Computed values

HSE06 + a hydrogenic model with r2SCAN's band mass gives Y on Mo's site in 2H-MoS2 (P63/mmc) (remark: not checked against measurements) a transition level ε(0/1−) measured from the VBM of 0.09 eV and a transition level ε(0/1−) measured down from the CBM of 1.36 eV. HSE06 gives free-standing single layer of 1T-SnSe₂ with one adsorbed aluminum atom (remark: a shallow level, mostly set by the cell's size; depends on the cell's size; such values missed their lab check) a transition level ε(1+/0) measured from the VBM of 1.15 eV, a transition level ε(1+/0) measured down from the CBM of 0.37 eV and an ε(+1/0) − E_vac of -5.43 eV. DD-RSH-CAM predicts that a Mo atom occupying an Y lattice site in rhombohedral YOF (R-3m) (remark: less sure for a partly filled d or f shell; the host's gap may be too wide) has a transition level ε(0/1−) measured from the VBM of 5.86 eV, a transition level ε(0/1−) measured down from the CBM of 2.66 eV, a transition level ε(1−/2−) measured from the VBM of 6.88 eV and a transition level ε(1−/2−) measured down from the CBM of 1.64 eV. r2SCAN with HSE06 band edges gives a Ru atom occupying a Ti lattice site in tetragonal BaTiO₃ (remark: the perfect host is probably unstable at 0 K; less sure for a partly filled d or f shell; a charge may not be stable; the host's gap is unsure) a transition level ε(4+/3+) measured from the VBM of 0.63 eV, a transition level ε(4+/3+) measured down from the CBM of 2.68 eV, a transition level ε(3+/2+) measured from the VBM of 0.70 eV, a transition level ε(3+/2+) measured down from the CBM of 2.60 eV, a transition level ε(2+/1+) measured from the VBM of 0.91 eV and a transition level ε(2+/1+) measured down from the CBM of 2.40 eV. rev-vdW-DF2 predicts that Sn on W's site in free-standing monolayer 2H-WSe2 (remark: such values missed their lab check) has a transition level ε(1+/0) measured from the VBM of 0.02 eV, a transition level ε(1+/0) measured down from the CBM of 1.58 eV, an ε(+1/0) − E_vac of -5.29 eV, a transition level ε(0/1−) measured from the VBM of 0.80 eV, a transition level ε(0/1−) measured down from the CBM of 0.79 eV and an ε(0/-1) − E_vac of -4.51 eV. HSE06 predicts that a missing O atom in zircon-type ZrSiO₄ (lowest-energy configuration for each charge state) (remark: not checked against measurements) has a transition level ε(0/1−) measured from the VBM of 5.92 eV, a d(E_T − E_V)/dp, 0/-1 level of 22 meV/GPa and a linear pressure coefficient of E_CBM − ε(0/-1) of 6 meV/GPa. r2SCAN with HSE06 band edges gives a Cu atom occupying a Zr lattice site in ordered Hf₀.₅Zr₀.₅O₂ (P2₁) (alloy with ordered site occupancies) (remark: less sure for a partly filled d or f shell; the carriers may be the host's own; a charge may not be stable; the host's gap may be too narrow; this method missed its lab check) a transition level ε(3+/2+) measured from the VBM of 0.52 eV, a transition level ε(3+/2+) measured down from the CBM of 5.18 eV, a transition level ε(2+/1+) measured from the VBM of 0.65 eV and a transition level ε(2+/1+) measured down from the CBM of 5.06 eV. DD-r2SCAN gives a H interstitial paired with a missing Ge atom in tetragonal GeO₂ (lowest-energy configuration for each charge state) (remark: not checked against measurements) a transition level ε(2−/3−) measured from the VBM of 2.49 eV, a d(E_T − E_V)/dp, -2/-3 level of 8 meV/GPa and a linear pressure coefficient of E_CBM − ε(-2/-3) of 44 meV/GPa. HISS gives a Pt atom occupying a Si lattice site in zinc-blende Si₀.₅Ge₀.₅ (F-43m) (ordered alloy, total magnetic moment 1 μB for q = +1 and 2 μB for q = 0) (remark: the same atoms are lower as another defect; the spin is unsure; this method missed its lab check) a transition level ε(1+/0) measured from the VBM of 0.42 eV and a transition level ε(1+/0) measured down from the CBM of 0.93 eV. rev-vdW-DF2 predicts that a single S atom adsorbed on free-standing puckered SnS monolayer (remark: such values missed their lab check) has a transition level ε(0/2−) measured from the VBM of 1.17 eV, a transition level ε(0/2−) measured down from the CBM of 0.33 eV and an ε(0/-2) − E_vac of -3.62 eV. HSE06 gives a Mn atom occupying a Si lattice site in 4H-SiC (lowest-energy configuration for each charge state) (remark: its two charges lie on unlike sites or axes; not checked against measurements) a transition level ε(0/1−) measured from the VBM of 1.64 eV, a d(E_T − E_V)/dp, 0/-1 level of 13 meV/GPa and a linear pressure coefficient of E_CBM − ε(0/-1) of -10 meV/GPa. DD-RSH-CAM predicts that Ru on Al's site in zinc-blende AlAs (F-43m) (remark: less sure for a partly filled d or f shell; a charge may not be stable) has a transition level ε(1−/2−) measured from the VBM of 2.04 eV and a transition level ε(1−/2−) measured down from the CBM of 0.19 eV. G0W0@r2SCAN + r2SCAN relaxation energies gives a Sb atom occupying a Sc lattice site in ordered Sc₀.₁₂₅Al₀.₈₇₅N (Cm) (alloy with ordered site occupancies) (remark: a charge may not be stable; the host's gap may be too narrow; not converged with the cell's size; not checked against measurements) a transition level ε(2+/1+) measured from the VBM of 3.71 eV, a transition level ε(1+/0) measured from the VBM of 3.61 eV and a transition level ε(1−/2−) measured from the VBM of 5.35 eV. DD-r2SCAN gives a B atom occupying a Si lattice site in sinoite (Si₂N₂O) (lowest-energy configuration for each charge state) (remark: not checked against measurements) a transition level ε(1+/0) measured from the VBM of 1.17 eV, a d(E_T − E_V)/dp, +1/0 level of 12 meV/GPa and a linear pressure coefficient of E_CBM − ε(+1/0) of 51 meV/GPa. r2SCAN+rVV10+SOC predicts that O_Se in free-standing monolayer penta-PdSe₂ (remark: such values missed their lab check) has a transition level ε(0/1−) measured from the VBM of 1.82 eV, a transition level ε(0/1−) measured down from the CBM of -0.21 eV and an ε(0/-1) − E_vac of -3.79 eV. PBEsol on r2SCAN geometries predicts that one excess Zn atom in organosilicate low-k dielectric (SiCOH) with 1/4 of bridges as CH₂ (averaged over cells with only the lowest-energy site of each counted) (remark: not checked against measurements; the glass is a bond-switching model) has a transition level ε(2+/0) measured from the VBM of 1.19 eV. DD-RSH-CAM gives a Mn interstitial in 2H-WS₂ (remark: a lower state may be missing; less sure for a partly filled d or f shell; this method missed its lab check) a transition level ε(2+/1+) measured from the VBM of 1.04 eV and a transition level ε(2+/1+) measured down from the CBM of 0.58 eV. DD-RSH-CAM gives a Cl atom occupying an As lattice site in ordered In₀.₇₅Al₀.₂₅As (P-43m) (alloy with ordered site occupancies) (remark: spin-orbit coupling matters here, and is left out) a transition level ε(2+/0) measured from the VBM of 0.94 eV and a transition level ε(2+/0) measured down from the CBM of 0.22 eV. HSE06 gives a Si interstitial in wurtzite CdS (remark: a lower state may be missing; this method missed its lab check) a transition level ε(2+/0) measured from the VBM of 1.89 eV and a transition level ε(2+/0) measured down from the CBM of 0.34 eV. HISS predicts that a Re atom occupying a Hf lattice site in monoclinic HfO₂ (P2₁/c) (N↑ − N↓ equivalent to 2 μB at q = +1 and 3 μB at q = 0) (remark: this method missed its lab check) has a transition level ε(1+/0) measured from the VBM of 3.34 eV and a transition level ε(1+/0) measured down from the CBM of 3.24 eV. Measurements on GaN (P63mc) find a defect level below the conduction band of 48 meV (for S, donor, S-implanted and annealed, uncertainty 10 meV, temperature-dependent Hall) and a defect level below the conduction band of 48 meV (for S, donor, ion-implanted). HSE06 + a hydrogenic model with r2SCAN's band mass predicts that S on N's site in wurtzite GaN (P63mc) (remark: the host's gap may be too narrow; this method missed its lab check) has a transition level ε(1+/0) measured from the VBM of 3.19 eV and a transition level ε(1+/0) measured down from the CBM of 0.03 eV. HISS gives a Zr atom occupying a La lattice site in hexagonal La₂O₃ (N↑ − N↓ equivalent to 0 μB at q = +1 and 1 μB at q = 0, higher-lying local minimum at q = +1) (remark: this method missed its lab check) a transition level ε(1+/0) measured from the VBM of 5.40 eV and a transition level ε(1+/0) measured down from the CBM of 0.49 eV. HSE06 gives an O interstitial paired with a H interstitial in β-Si₃N₄ (P6₃/m) (N↑ − N↓ equivalent to 1 μB at q = -2 and 0 μB at q = -3, higher-lying local minimum at q = -2) (remark: one charge is never the lowest (negative U); the pair isn't bound at some charges) a transition level ε(2−/3−) measured from the VBM of 2.68 eV and a transition level ε(2−/3−) measured down from the CBM of 3.09 eV. PBEsol on r2SCAN geometries predicts that a single interstitial Zn atom in a-CaMgSi₂O₆ (averaged over cells with only the lowest-energy site of each counted) (remark: not checked against measurements; a learned potential made the glass) has a transition level ε(2+/0) measured from the VBM of 2.84 eV.